Relaxed structures from a DFT study of interstitial O at the C core of the basal 30° Shockley partial in SiC (P63mc)

They can include metastable forms and reference structures, such as a clean host or a free molecule. Learned potentials proposed many of the starting structures, and made any amorphous part.

The defect in the dipole's cell (C448OSi448, charge +2), relaxed in r2SCAN:
897
Lattice="19.1785 -20.1684 -0.681 18.2296 20.1684 0.7312 0 0 12.3107" pbc="T T T"
C 15.353 -0.333 0.042
C 19.051 -2.834 0.141
Si 20.82 -2.2 0.12
C 10.003 -0.455 0.07
C 17.271 -17.957 0.197
Si 20.833 -17.331 0.204
C 20.898 -5.354 0.233
Si 19.109 -4.73 0.217
C 13.722 -2.852 0.241
C 24.432 -2.8 0.178
Si 15.484 -2.222 0.165
Si 26.209 -2.136 0.192
C 15.553 -15.434 0.286
C 20.89 -15.443 0.254
Si 19.113 -14.808 0.262
C 19.143 -12.914 0.29
C 24.501 -12.927 0.319
Si 15.586 -12.287 0.321
Si 20.926 -12.29 0.292
C 15.593 -10.4 0.318
C 20.934 -10.399 0.3
Si 17.37 -9.772 0.297
Si 22.715 -9.763 0.322
C 12.035 -7.884 0.346
C 17.361 -7.877 0.276
C 22.707 -7.862 0.314
Si 15.583 -7.26 0.289
Si 20.921 -7.245 0.278
C 15.557 -5.371 0.255
Si 13.781 -4.751 0.295
Si 24.475 -4.696 0.273
C 13.807 -12.901 0.361
C 10.259 -10.385 0.422
C 26.289 -10.406 0.385
Si 12.039 -9.773 0.369
Si 10.26 -7.281 0.407
Si 26.286 -7.211 0.391
C 10.255 -5.39 0.409
C 26.281 -5.3 0.356
Si 10.198 -2.34 0.407
Si 28.071 -9.767 0.452
C 28.067 -7.857 0.477
Si 8.476 -4.811 0.526
Si 29.895 -4.698 0.544
C 31.673 -5.351 0.599
C 8.467 -2.933 0.604
C 29.94 -2.802 0.604
C 3.218 -2.845 0.683
Si 4.984 -2.22 0.687
Si 31.752 -2.191 0.693
C 5.079 -0.326 0.786
C 31.88 -0.297 0.84
Si 3.318 0.313 0.8
Si 35.418 0.321 0.845
Si 30.142 0.345 0.911
C 3.432 2.201 0.887
Si 8.557 0.294 1.029
C 30.202 2.244 1.025
Si 7.029 2.81 0.976
Si 33.738 2.846 0.964
C 7.084 4.691 1.011
Si 5.297 5.345 0.976
Si 7.11 7.862 1.045
C 8.824 2.139 1.061
Si 28.48 2.972 1.14
Si 10.697 5.296 1.133
Si 32.018 5.375 1.068
C 10.688 7.206 1.127
C 28.491 4.83 1.16
Si 26.711 5.421 1.237
C 26.71 7.301 1.229
Si 12.473 7.853 1.205
Si 28.489 7.905 1.169
C 12.464 9.75 1.216
Si 24.927 10.399 1.226
C 24.931 12.288 1.222
Si 12.472 12.923 1.25
C 24.998 2.254 1.311
Si 12.52 2.782 1.349
C 12.492 4.675 1.252
C 17.865 4.724 1.349
C 23.183 4.754 1.317
Si 16.08 5.35 1.319
Si 21.406 5.373 1.336
C 16.052 7.244 1.279
C 21.385 7.266 1.306
Si 17.829 7.876 1.3
Si 23.155 7.897 1.282
C 17.818 9.764 1.292
C 23.151 9.779 1.266
Si 14.249 10.389 1.262
Si 19.596 10.398 1.293
C 14.253 12.289 1.284
C 19.603 12.292 1.304
Si 17.825 12.914 1.312
Si 23.156 12.904 1.274
C 17.852 14.804 1.346
C 23.174 14.793 1.311
Si 16.079 15.438 1.344
Si 21.403 15.429 1.348
Si 25.074 0.353 1.431
C 14.329 2.186 1.407
C 19.703 2.215 1.417
Si 17.918 2.837 1.413
Si 23.225 2.865 1.365
C 16.132 17.333 1.407
Si 17.919 17.963 1.428
C 18.046 -0.323 1.546
C 23.342 -0.297 1.517
Si 19.803 0.32 1.516
C 18.003 19.859 1.507
C 12.617 -0.358 1.631
Si 14.429 0.297 1.563
C 19.932 -17.959 1.729
Si 18.164 -17.328 1.744
C 16.387 -2.846 1.703
C 21.731 -2.823 1.682
Si 18.15 -2.211 1.664
Si 23.503 -2.181 1.68
C 18.216 -15.439 1.796
Si 16.446 -14.805 1.824
Si 21.787 -14.81 1.805
C 21.819 -12.915 1.831
Si 18.252 -12.289 1.833
C 18.261 -10.401 1.835
Si 20.04 -9.768 1.835
C 14.696 -7.88 1.837
C 20.031 -7.872 1.818
Si 18.25 -7.254 1.808
C 18.225 -5.365 1.767
C 23.583 -5.335 1.814
Si 16.444 -4.741 1.775
Si 21.785 -4.718 1.766
C 27.207 -2.721 1.813
Si 12.825 -2.236 1.783
C 16.472 -12.911 1.852
Si 12.925 -12.276 1.91
Si 23.604 -12.29 1.854
C 12.929 -10.395 1.9
C 23.611 -10.396 1.869
Si 14.705 -9.773 1.861
Si 25.394 -9.758 1.914
C 25.389 -7.849 1.919
Si 12.919 -7.271 1.874
Si 23.599 -7.23 1.858
C 12.897 -5.379 1.852
Si 11.121 -4.772 1.945
Si 27.191 -4.654 1.902
Si 9.366 -9.774 1.969
C 9.365 -7.891 1.952
Si 7.587 -7.287 2.028
Si 28.966 -7.223 2.034
C 11.068 -2.844 1.958
C 7.592 -5.408 2.062
C 28.976 -5.318 2.051
Si 5.829 -4.76 2.123
Si 29.052 -2.159 2.144
Si 32.58 -4.722 2.162
C 5.857 -2.861 2.197
C 32.632 -2.825 2.231
Si 7.625 -2.269 2.199
Si 2.339 -2.209 2.235
Si 34.429 -2.201 2.273
C 2.418 -0.314 2.316
Si 0.661 0.32 2.33
Si 27.635 0.551 2.345
C 34.521 -0.306 2.373
Si 5.957 0.299 2.365
Si 32.761 0.33 2.406
C 7.711 -0.381 2.45
C 29.274 -0.293 2.455
C 6.107 2.182 2.476
C 32.846 2.22 2.498
Si 4.327 2.831 2.451
C 4.39 4.717 2.498
Si 31.092 2.862 2.566
C 9.79 4.654 2.644
C 31.126 4.752 2.613
Si 7.997 5.32 2.574
C 8.008 7.223 2.591
C 27.62 2.37 2.703
Si 9.782 2.753 2.667
Si 29.371 5.419 2.692
C 29.378 7.299 2.7
Si 9.793 7.853 2.657
C 9.788 9.754 2.681
Si 11.57 10.394 2.746
Si 25.852 2.919 2.821
C 25.828 4.793 2.794
Si 13.399 5.33 2.792
Si 24.055 5.397 2.84
C 13.375 7.228 2.757
C 18.721 7.255 2.845
C 24.044 7.284 2.818
Si 15.156 7.867 2.806
Si 20.495 7.884 2.843
Si 25.819 7.904 2.774
C 15.144 9.758 2.806
C 20.486 9.771 2.83
C 25.816 9.782 2.757
Si 16.926 10.394 2.829
Si 22.262 10.4 2.81
C 11.57 12.299 2.773
C 16.932 12.29 2.846
C 22.268 12.292 2.815
Si 15.152 12.915 2.833
Si 20.493 12.912 2.844
C 11.599 2.135 2.889
C 22.356 2.231 2.922
Si 15.243 2.825 2.933
Si 20.579 2.848 2.941
C 15.191 4.711 2.857
C 20.528 4.736 2.885
Si 18.748 5.361 2.881
C 15.178 14.807 2.867
C 20.516 14.801 2.88
Si 18.745 15.434 2.896
C 26.053 -0.246 2.985
Si 22.447 0.336 3.034
C 17.036 2.205 2.96
C 18.793 17.329 2.957
C 15.394 -0.337 3.088
C 20.698 -0.312 3.074
Si 17.148 0.31 3.061
C 19.051 -2.835 3.217
Si 15.497 -2.225 3.23
Si 20.818 -2.199 3.198
C 17.27 -17.956 3.274
Si 20.826 -17.328 3.284
C 20.886 -15.44 3.333
Si 19.11 -14.807 3.34
C 15.567 -5.378 3.33
C 20.897 -5.354 3.311
Si 19.109 -4.73 3.293
C 13.745 -2.87 3.3
C 24.448 -2.787 3.254
Si 26.237 -2.117 3.276
Si 11.777 0.254 3.261
C 15.554 -15.433 3.363
C 13.807 -12.902 3.438
C 19.141 -12.913 3.368
C 24.5 -12.922 3.396
Si 15.586 -12.289 3.398
Si 20.924 -12.288 3.37
C 15.595 -10.404 3.394
C 20.933 -10.398 3.378
Si 12.039 -9.779 3.445
Si 17.372 -9.774 3.374
Si 22.715 -9.762 3.401
C 12.035 -7.894 3.423
C 17.365 -7.88 3.352
C 22.707 -7.863 3.392
Si 15.588 -7.265 3.366
Si 20.92 -7.245 3.356
C 26.283 -5.3 3.432
Si 13.792 -4.764 3.366
Si 24.48 -4.689 3.35
C 10.257 -10.387 3.5
C 26.289 -10.403 3.464
Si 28.071 -9.765 3.529
Si 10.256 -7.297 3.48
Si 26.286 -7.21 3.468
C 10.249 -5.423 3.486
C 28.068 -7.856 3.554
Si 8.478 -4.806 3.6
Si 29.893 -4.699 3.627
Si 10.223 -2.322 3.604
C 31.672 -5.351 3.677
C 8.474 -2.932 3.684
C 29.936 -2.803 3.694
C 3.21 -2.847 3.759
Si 4.977 -2.223 3.756
Si 31.748 -2.187 3.778
C 5.042 -0.328 3.856
C 31.861 -0.293 3.936
Si 3.299 0.316 3.871
Si 35.419 0.322 3.924
Si 8.574 0.27 3.968
Si 30.102 0.353 4.006
C 3.418 2.205 3.968
Si 33.738 2.847 4.041
C 8.808 2.144 4.127
C 30.205 2.242 4.109
Si 7.025 2.814 4.05
C 7.08 4.698 4.089
Si 5.294 5.35 4.053
Si 32.018 5.375 4.145
Si 7.11 7.866 4.123
C 10.209 -0.509 4.165
Si 28.475 2.928 4.227
C 28.487 4.805 4.242
Si 10.706 5.309 4.205
C 10.693 7.215 4.205
Si 28.488 7.906 4.247
C 12.506 4.689 4.323
Si 26.713 5.415 4.315
C 26.71 7.297 4.307
Si 12.476 7.857 4.282
C 12.466 9.753 4.293
C 23.149 9.777 4.343
Si 14.25 10.391 4.339
Si 24.925 10.395 4.305
C 24.928 12.28 4.304
Si 12.472 12.924 4.327
C 24.998 2.263 4.385
Si 12.549 2.802 4.409
Si 23.225 2.866 4.44
C 17.866 4.725 4.426
C 23.182 4.755 4.394
Si 16.082 5.351 4.394
Si 21.406 5.373 4.413
C 16.053 7.245 4.356
C 21.384 7.265 4.383
Si 17.83 7.876 4.378
Si 23.154 7.895 4.359
C 17.818 9.765 4.37
Si 19.597 10.397 4.371
C 14.254 12.29 4.362
C 19.604 12.292 4.382
Si 17.826 12.914 4.39
Si 23.155 12.903 4.352
C 17.852 14.804 4.425
C 23.171 14.79 4.388
Si 16.079 15.438 4.422
Si 21.402 15.427 4.426
Si 25.113 0.37 4.492
C 14.362 2.19 4.477
C 19.706 2.215 4.495
Si 17.923 2.837 4.489
C 16.132 17.333 4.485
Si 17.917 17.963 4.507
C 18.048 -0.321 4.624
C 23.361 -0.288 4.578
Si 14.548 0.298 4.622
Si 19.804 0.32 4.595
C 18.002 19.859 4.588
Si 18.153 -2.21 4.741
C 12.853 -0.373 4.691
C 19.93 -17.959 4.81
Si 18.163 -17.328 4.824
C 18.227 -5.366 4.845
Si 21.786 -4.716 4.843
C 16.392 -2.847 4.779
C 21.733 -2.82 4.757
Si 12.886 -2.268 4.846
Si 23.507 -2.173 4.753
C 18.216 -15.439 4.875
Si 16.445 -14.805 4.903
Si 21.785 -14.808 4.882
C 16.471 -12.912 4.93
C 21.818 -12.914 4.908
Si 18.252 -12.29 4.911
Si 23.605 -12.291 4.933
C 18.261 -10.402 4.914
C 23.611 -10.397 4.948
Si 14.711 -9.781 4.938
Si 20.04 -9.769 4.914
C 14.71 -7.896 4.915
C 20.032 -7.873 4.897
Si 12.936 -7.295 4.949
Si 18.251 -7.255 4.886
Si 23.599 -7.23 4.934
C 12.934 -5.424 4.926
C 23.583 -5.335 4.888
Si 16.447 -4.743 4.851
C 27.198 -2.731 4.894
Si 12.926 -12.276 4.987
C 12.931 -10.397 4.978
Si 9.366 -9.777 5.048
Si 25.394 -9.758 4.993
C 9.364 -7.895 5.034
C 25.389 -7.848 4.997
Si 11.164 -4.849 5.004
Si 27.189 -4.657 4.98
C 11.178 -3.016 5.002
Si 7.587 -7.287 5.105
Si 28.965 -7.224 5.113
C 7.589 -5.41 5.137
C 28.973 -5.322 5.13
Si 5.825 -4.762 5.197
Si 32.582 -4.723 5.24
Si 7.597 -2.259 5.234
Si 29.022 -2.147 5.223
C 5.842 -2.871 5.269
C 32.637 -2.828 5.307
Si 2.342 -2.21 5.314
Si 34.432 -2.201 5.35
C 7.6 -0.366 5.383
C 2.424 -0.314 5.402
C 34.528 -0.306 5.449
Si 0.662 0.319 5.412
Si 5.912 0.305 5.416
C 29.162 -0.262 5.516
Si 32.773 0.331 5.475
C 6.097 2.188 5.549
Si 4.324 2.836 5.527
C 32.849 2.221 5.576
Si 31.096 2.864 5.64
C 4.388 4.721 5.575
Si 8.005 5.317 5.645
Si 9.812 2.753 5.697
C 9.803 4.657 5.712
C 31.128 4.753 5.69
C 8.011 7.223 5.668
Si 9.794 7.856 5.733
C 27.591 2.374 5.776
Si 29.372 5.421 5.761
C 13.376 7.23 5.836
C 29.378 7.299 5.775
C 9.788 9.756 5.759
C 25.816 9.78 5.836
Si 11.571 10.395 5.823
C 10.262 -0.52 5.912
C 11.65 2.153 5.936
Si 25.837 2.929 5.896
C 15.195 4.714 5.936
C 25.822 4.8 5.874
Si 13.404 5.333 5.87
Si 24.052 5.4 5.918
C 18.721 7.255 5.923
C 24.042 7.285 5.896
Si 15.157 7.867 5.885
Si 20.495 7.883 5.921
Si 25.818 7.902 5.852
C 15.145 9.758 5.884
C 20.486 9.77 5.908
Si 16.926 10.394 5.907
Si 22.262 10.4 5.889
C 11.57 12.3 5.851
C 16.932 12.29 5.924
C 22.268 12.291 5.895
Si 15.152 12.915 5.911
Si 20.493 12.912 5.923
C 15.179 14.806 5.945
C 25.947 -0.284 6.041
C 17.045 2.206 6.04
C 22.36 2.231 6
Si 15.254 2.829 6.007
Si 20.581 2.847 6.02
C 20.528 4.736 5.964
Si 18.748 5.361 5.959
C 20.516 14.801 5.959
Si 18.745 15.435 5.975
C 18.794 17.33 6.037
Si 11.9 0.267 6.14
Si 22.458 0.336 6.105
Si 27.59 0.555 6.139
C 15.43 -0.335 6.186
C 20.705 -0.311 6.152
Si 17.17 0.313 6.153
C 19.052 -2.833 6.297
C 24.431 -2.8 6.333
Si 15.516 -2.224 6.313
Si 20.82 -2.199 6.276
Si 26.208 -2.136 6.348
C 17.27 -17.957 6.354
Si 20.83 -17.33 6.362
C 15.553 -15.434 6.442
C 20.888 -15.443 6.411
Si 19.112 -14.808 6.419
C 19.142 -12.914 6.446
Si 20.926 -12.289 6.449
C 17.367 -7.882 6.432
Si 15.591 -7.268 6.443
Si 20.921 -7.245 6.434
C 15.574 -5.38 6.409
C 20.898 -5.354 6.389
Si 13.801 -4.771 6.44
Si 19.11 -4.73 6.372
Si 24.474 -4.696 6.429
C 13.768 -2.877 6.385
C 13.807 -12.902 6.517
C 24.504 -12.929 6.473
Si 15.586 -12.29 6.478
C 15.595 -10.405 6.475
C 20.934 -10.399 6.457
C 26.29 -10.405 6.542
Si 12.04 -9.78 6.525
Si 17.373 -9.775 6.453
Si 22.715 -9.763 6.479
C 12.037 -7.895 6.502
C 22.708 -7.863 6.471
Si 26.285 -7.21 6.547
C 26.281 -5.3 6.512
Si 10.266 -2.334 6.467
C 10.258 -10.388 6.58
Si 28.072 -9.766 6.608
C 28.067 -7.857 6.633
Si 10.257 -7.299 6.562
C 10.254 -5.426 6.561
Si 8.487 -4.796 6.655
Si 29.895 -4.698 6.7
C 8.502 -2.913 6.713
C 31.673 -5.351 6.755
C 3.217 -2.846 6.839
C 29.94 -2.801 6.759
Si 4.986 -2.223 6.826
Si 31.752 -2.191 6.848
Si 8.681 0.249 6.756
C 5.067 -0.329 6.947
C 31.88 -0.297 6.996
Si 3.314 0.314 6.959
Si 35.417 0.321 7.004
C 3.425 2.202 7.046
Si 30.142 0.345 7.066
Si 7.05 2.792 7.106
Si 33.738 2.846 7.12
Si 5.303 5.34 7.126
C 8.864 2.113 7.16
C 30.203 2.244 7.18
C 7.096 4.682 7.16
Si 32.017 5.375 7.224
Si 7.112 7.862 7.2
Si 28.48 2.972 7.295
C 28.491 4.829 7.316
Si 10.711 5.312 7.274
C 10.694 7.215 7.282
Si 28.488 7.903 7.325
C 12.506 4.686 7.404
Si 26.711 5.42 7.393
C 16.052 7.245 7.436
C 26.709 7.3 7.385
Si 12.477 7.858 7.36
Si 23.154 7.896 7.438
C 12.466 9.753 7.371
C 17.818 9.765 7.448
C 23.15 9.778 7.422
Si 14.25 10.391 7.417
Si 19.596 10.397 7.449
Si 24.927 10.397 7.384
C 14.254 12.29 7.44
C 24.93 12.284 7.384
Si 12.472 12.924 7.405
Si 23.156 12.904 7.431
C 24.998 2.254 7.467
Si 12.558 2.799 7.468
Si 23.224 2.865 7.521
C 17.866 4.725 7.506
C 23.182 4.754 7.473
Si 16.081 5.351 7.475
Si 21.405 5.372 7.492
C 21.384 7.265 7.462
Si 17.83 7.876 7.456
C 19.603 12.292 7.46
Si 17.826 12.914 7.468
C 17.852 14.804 7.503
C 23.173 14.791 7.468
Si 16.078 15.438 7.5
Si 21.405 15.428 7.503
Si 25.073 0.353 7.587
C 14.362 2.19 7.551
C 19.707 2.216 7.575
Si 17.923 2.838 7.57
C 16.131 17.333 7.564
Si 17.917 17.963 7.586
C 12.781 -0.366 7.725
C 18.056 -0.32 7.713
C 23.341 -0.297 7.673
Si 14.527 0.3 7.687
Si 19.809 0.321 7.679
C 18.001 19.858 7.67
C 21.729 -2.822 7.839
Si 18.157 -2.21 7.824
Si 23.502 -2.181 7.837
C 19.934 -17.961 7.888
Si 18.165 -17.329 7.902
C 18.228 -5.365 7.924
Si 16.449 -4.742 7.931
Si 21.784 -4.718 7.922
C 16.396 -2.846 7.866
Si 12.883 -2.255 7.904
C 18.217 -15.44 7.953
Si 16.446 -14.805 7.981
Si 21.793 -14.815 7.958
C 16.473 -12.912 8.009
C 21.822 -12.919 7.986
Si 18.253 -12.291 7.99
Si 23.609 -12.297 8.01
C 18.262 -10.402 7.992
C 23.612 -10.401 8.026
Si 14.707 -9.776 8.016
Si 20.041 -9.769 7.992
C 14.702 -7.885 7.992
C 20.032 -7.873 7.975
Si 12.926 -7.279 8.025
Si 18.252 -7.255 7.964
Si 23.599 -7.23 8.014
C 12.915 -5.392 8.002
C 23.582 -5.335 7.97
C 11.125 -2.889 8.037
C 27.207 -2.721 7.968
Si 12.925 -12.276 8.067
C 12.93 -10.395 8.058
Si 9.366 -9.774 8.128
Si 25.395 -9.76 8.07
C 9.365 -7.89 8.114
C 25.389 -7.85 8.075
Si 11.146 -4.796 8.062
Si 27.191 -4.654 8.057
Si 7.591 -7.277 8.181
Si 28.966 -7.223 8.19
C 7.603 -5.387 8.211
C 28.976 -5.319 8.207
Si 5.835 -4.755 8.269
Si 32.58 -4.722 8.318
C 5.878 -2.855 8.338
Si 7.65 -2.263 8.269
Si 29.051 -2.159 8.299
C 32.632 -2.825 8.387
Si 2.344 -2.21 8.389
Si 34.429 -2.201 8.429
C 7.814 -0.373 8.36
C 2.428 -0.315 8.479
C 34.52 -0.306 8.53
Si 0.666 0.319 8.49
Si 6.019 0.295 8.464
Si 27.635 0.551 8.501
C 29.273 -0.292 8.61
Si 32.76 0.33 8.562
C 6.135 2.169 8.614
Si 4.343 2.822 8.598
C 32.845 2.22 8.654
Si 9.825 2.77 8.742
Si 31.092 2.862 8.722
C 4.4 4.708 8.651
Si 8.005 5.31 8.72
C 8.011 7.215 8.745
C 9.806 4.656 8.782
C 31.126 4.752 8.769
Si 29.371 5.419 8.848
Si 9.794 7.851 8.812
C 9.788 9.752 8.837
C 27.62 2.37 8.858
C 25.828 4.793 8.95
C 13.375 7.228 8.915
C 29.378 7.299 8.856
Si 25.819 7.903 8.93
C 25.817 9.782 8.914
Si 11.571 10.393 8.902
C 11.57 12.299 8.929
C 11.636 2.124 9.007
Si 25.852 2.919 8.976
C 15.19 4.712 9.016
C 20.527 4.736 9.043
Si 13.399 5.331 8.95
Si 18.748 5.361 9.039
Si 24.055 5.397 8.996
C 18.721 7.255 9.002
C 24.044 7.284 8.974
Si 15.156 7.867 8.964
Si 20.495 7.884 8.999
C 15.144 9.757 8.962
C 20.486 9.771 8.986
Si 16.926 10.394 8.985
Si 22.261 10.4 8.966
C 16.931 12.29 9.001
C 22.267 12.292 8.972
Si 15.152 12.915 8.989
Si 20.492 12.912 9
C 15.178 14.807 9.023
C 20.517 14.802 9.036
C 26.053 -0.246 9.14
C 17.036 2.205 9.12
C 22.356 2.231 9.079
Si 15.245 2.827 9.089
Si 20.578 2.848 9.1
Si 18.745 15.434 9.052
C 18.796 17.33 9.114
O 10.411 -0.527 9.222
C 20.697 -0.311 9.237
Si 11.951 0.277 9.208
Si 17.151 0.312 9.232
Si 22.447 0.336 9.194
C 15.392 -0.332 9.265
C 17.271 -17.957 9.431
Si 20.837 -17.334 9.438
C 19.05 -2.834 9.379
C 24.448 -2.787 9.41
Si 15.501 -2.222 9.392
Si 20.817 -2.199 9.357
Si 26.237 -2.117 9.432
C 15.554 -15.434 9.519
C 20.893 -15.446 9.488
Si 19.114 -14.81 9.496
C 19.144 -12.915 9.524
Si 20.928 -12.291 9.525
C 20.934 -10.401 9.534
Si 17.371 -9.773 9.53
C 17.363 -7.879 9.509
C 22.707 -7.864 9.548
Si 15.587 -7.263 9.521
Si 20.92 -7.245 9.512
C 15.565 -5.374 9.487
C 20.897 -5.354 9.468
Si 13.791 -4.759 9.52
Si 19.108 -4.73 9.452
Si 24.48 -4.689 9.506
C 13.742 -2.862 9.462
C 13.808 -12.901 9.595
C 24.508 -12.937 9.551
Si 15.587 -12.288 9.555
C 15.594 -10.401 9.552
C 26.29 -10.408 9.619
Si 12.039 -9.773 9.602
Si 22.715 -9.764 9.556
C 12.035 -7.883 9.579
Si 10.258 -7.282 9.635
Si 26.286 -7.211 9.623
C 10.258 -5.388 9.633
C 26.283 -5.3 9.588
Si 10.282 -2.366 9.588
C 10.258 -10.383 9.657
Si 28.072 -9.768 9.685
C 28.068 -7.857 9.71
Si 8.488 -4.783 9.739
Si 8.925 0.291 9.664
C 31.672 -5.352 9.833
Si 29.893 -4.7 9.782
C 8.504 -2.846 9.81
C 29.936 -2.803 9.849
C 3.226 -2.842 9.911
Si 4.997 -2.222 9.89
Si 31.747 -2.187 9.933
C 5.119 -0.33 9.992
Si 3.337 0.311 10.019
C 31.86 -0.293 10.092
Si 35.42 0.321 10.08
C 3.439 2.196 10.119
Si 30.101 0.353 10.161
C 8.895 2.097 10.208
Si 7.059 2.767 10.176
Si 33.738 2.846 10.197
C 7.106 4.662 10.238
Si 5.309 5.33 10.205
C 30.205 2.242 10.264
Si 32.019 5.375 10.301
Si 7.113 7.86 10.278
Si 28.475 2.929 10.382
C 28.487 4.805 10.398
Si 10.701 5.298 10.364
C 10.689 7.205 10.362
Si 12.474 7.853 10.439
Si 28.488 7.907 10.403
C 12.464 9.75 10.449
C 24.998 2.263 10.541
C 12.496 4.678 10.48
C 23.183 4.755 10.55
Si 26.713 5.416 10.471
C 16.052 7.243 10.514
C 21.385 7.266 10.539
C 26.711 7.298 10.462
Si 17.829 7.876 10.534
Si 23.155 7.897 10.514
C 17.818 9.764 10.525
C 23.151 9.779 10.499
Si 14.249 10.389 10.495
Si 19.596 10.397 10.527
Si 24.927 10.4 10.46
C 14.253 12.289 10.517
C 19.603 12.292 10.538
C 24.931 12.288 10.457
Si 12.472 12.923 10.483
Si 17.825 12.914 10.546
Si 23.156 12.904 10.505
C 23.175 14.795 10.539
Si 25.114 0.37 10.648
C 14.342 2.188 10.634
Si 12.536 2.795 10.569
Si 17.916 2.836 10.65
Si 23.225 2.867 10.596
C 17.863 4.724 10.585
Si 16.078 5.349 10.554
Si 21.406 5.374 10.569
C 17.852 14.804 10.58
Si 16.079 15.437 10.577
Si 21.405 15.429 10.578
C 16.133 17.333 10.64
C 23.362 -0.288 10.734
C 19.701 2.215 10.653
Si 17.919 17.963 10.662
C 18.004 19.858 10.744
C 12.718 -0.357 10.815
C 18.036 -0.321 10.793
Si 14.487 0.3 10.782
Si 19.797 0.32 10.758
C 16.38 -2.842 10.946
C 21.734 -2.82 10.914
Si 18.146 -2.21 10.903
Si 23.508 -2.174 10.909
C 19.937 -17.962 10.963
Si 18.166 -17.33 10.978
C 18.218 -15.441 11.029
Si 21.792 -14.815 11.036
Si 18.248 -7.253 11.042
C 18.222 -5.363 11.002
C 23.584 -5.335 11.044
Si 16.441 -4.739 11.011
Si 21.787 -4.717 10.999
C 27.198 -2.731 11.049
Si 12.864 -2.246 10.999
Si 16.446 -14.805 11.058
C 16.473 -12.911 11.086
C 21.823 -12.919 11.063
Si 12.926 -12.274 11.143
Si 18.253 -12.29 11.066
Si 23.608 -12.295 11.086
C 12.929 -10.392 11.134
C 18.261 -10.401 11.069
C 23.612 -10.4 11.101
Si 14.706 -9.773 11.094
Si 20.04 -9.769 11.069
Si 25.395 -9.76 11.147
C 14.699 -7.881 11.07
C 20.03 -7.872 11.052
Si 12.925 -7.273 11.106
Si 23.599 -7.23 11.089
C 12.91 -5.385 11.083
Si 27.189 -4.657 11.135
C 11.112 -2.88 11.146
Si 9.368 -9.768 11.204
C 9.368 -7.878 11.189
C 25.389 -7.849 11.152
Si 11.142 -4.789 11.158
Si 7.59 -7.277 11.255
Si 28.965 -7.225 11.268
C 7.598 -5.384 11.284
C 28.973 -5.322 11.285
C 8.976 -0.351 11.334
Si 5.821 -4.771 11.35
Si 32.582 -4.724 11.395
C 5.838 -2.866 11.422
Si 7.596 -2.354 11.426
Si 29.022 -2.147 11.378
C 32.637 -2.828 11.462
Si 2.35 -2.209 11.466
Si 34.431 -2.201 11.505
C 2.443 -0.314 11.547
C 34.527 -0.306 11.603
Si 0.672 0.318 11.562
Si 5.949 0.295 11.569
Si 32.772 0.331 11.63
C 29.162 -0.262 11.671
C 6.143 2.169 11.698
C 32.849 2.221 11.731
Si 4.34 2.823 11.678
C 4.401 4.708 11.729
C 7.651 -0.398 11.839
Si 31.096 2.864 11.796
C 31.127 4.754 11.845
Si 8.001 5.307 11.803
C 8.009 7.214 11.823
C 27.591 2.374 11.931
Si 9.802 2.726 11.879
C 9.789 4.632 11.87
Si 29.372 5.422 11.916
C 29.379 7.301 11.93
Si 9.792 7.85 11.891
C 9.787 9.752 11.914
C 25.823 4.8 12.029
Si 13.393 5.324 12.032
C 13.372 7.223 11.992
Si 15.155 7.865 12.041
Si 25.819 7.905 12.007
C 15.143 9.756 12.039
C 25.819 9.785 11.99
Si 11.57 10.392 11.979
Si 22.262 10.401 12.043
C 11.569 12.298 12.006
C 22.269 12.294 12.048
C 11.613 2.142 12.102
Si 25.838 2.93 12.051
C 15.185 4.708 12.094
C 20.529 4.736 12.119
Si 18.749 5.361 12.115
Si 24.053 5.401 12.073
C 18.722 7.255 12.079
C 24.044 7.288 12.051
Si 20.495 7.884 12.076
C 20.487 9.771 12.063
Si 16.925 10.393 12.062
C 16.931 12.289 12.079
Si 15.152 12.914 12.066
Si 20.493 12.913 12.077
C 15.179 14.806 12.1
C 20.518 14.803 12.112
Si 18.747 15.435 12.129
C 25.948 -0.284 12.197
C 17.025 2.204 12.198
C 22.359 2.231 12.156
Si 15.232 2.822 12.173
Si 20.58 2.847 12.176
C 18.8 17.331 12.19
C 20.705 -0.312 12.307
Si 11.767 0.261 12.313
Si 17.128 0.311 12.313
Si 22.458 0.336 12.26
Si 27.59 0.555 12.294
